Computed values

diamond cubic Si (space group Fd-3m), Au on Si's site next to C on Si's site, charge 0, spin 1/2, about Cs symmetry, nucleus: Si with 4 Si at 2.35 to 2.37 Å, 3.88 Å from the atom with the most spin, mean of 2 alike; DD-PBE0 on HSE06 geometries; net spin within the atom's Voronoi cell 0.034 electrons
4H-silicon carbide, Cu substitutional on Si, 4H polytype, charge +1, spin 1, on the hexagonal site of Si, about C1 symmetry, nucleus: Cu with 4 C at 2.00 to 2.02 Å, part of the defect, 2.01 Å from the atom with the most spin; r²SCAN on HSE06 geometries; net spin within the atom's Voronoi cell 0.450 electrons
baddeleyite-type hafnium oxide, oxygen divacancy, charge -1, spin 1/2, on the O site with 4 Hf at a mean 2.20 Å and the O site with 4 Hf at a mean 2.20 Å, about Ci symmetry, nucleus: Hf with 7 O at 2.02 to 2.25 Å, 3.91 Å from the atom with the most spin, mean of 2 alike; PBEsol on HSE06 geometries; net spin within the atom's Voronoi cell 0.002 electrons